Calculated properties

CaGe(BO3)2 in R-3c by r²SCAN -> bulk modulus 143 GPa
TaVO5 in Pnma by r²SCAN -> bulk modulus 51 GPa
Ir4Zn in I4/m by r²SCAN -> bulk modulus 309 GPa
WSi2N4 in P6_3/mmc by r²SCAN -> bulk modulus 112 GPa
LuCoSi in Pnma by r²SCAN -> bulk modulus 121 GPa
LaThSiO4N in P2_1/c by r²SCAN -> bulk modulus 135 GPa
CaHgTe2 in C2/m by r²SCAN+rVV10 -> bulk modulus 23 GPa
AcTaO4 in Pnma by r²SCAN+rVV10 -> bulk modulus 117 GPa
Li7Ba6Cu3MgGe4Si2S24 in P1 by r²SCAN -> bulk modulus 44 GPa
NiAs-type IrSn by r²SCAN -> bulk modulus 173 GPa
Li2SrCu2N2 in P4/mbm by r²SCAN -> bulk modulus 83 GPa
Na5Nd4Cu(BO3)6 in Cm by r²SCAN -> bulk modulus 96 GPa
AgIn(CO3)2 in P63/m by r²SCAN+rVV10 -> bulk modulus 89 GPa
ZnAl6As4Se4 in Pm by r²SCAN+rVV10 -> bulk modulus 57 GPa
VGaAl2 in I4/mmm by r²SCAN+rVV10 -> bulk modulus 135 GPa
HfGe2O6 in P-31m by PBEsol -> bulk modulus 231 GPa
RbSc3Hf2N6 in P-3m1 by r²SCAN -> bulk modulus 169 GPa
Ti2ON in I4_1/amd by r²SCAN -> bulk modulus 242 GPa
KYNb3Cl13 in P3 by r²SCAN+rVV10 -> bulk modulus 17 GPa
Hf4Ta4GeSi8As3SeS3 in P4mm by r²SCAN -> bulk modulus 142 GPa
CuAu-ordered CuGaS2 by r²SCAN+rVV10 -> bulk modulus 90 GPa [experiment: CuGaS2 (chalcopyrite, I-42d): bulk modulus = 96 GPa]
TaNbWOs in F-43m by r²SCAN -> bulk modulus 277 GPa
Tl2Ti2O7 in Fd-3m by r²SCAN+rVV10 -> bulk modulus 187 GPa
CoIr3 in Pm-3m by r²SCAN -> bulk modulus 318 GPa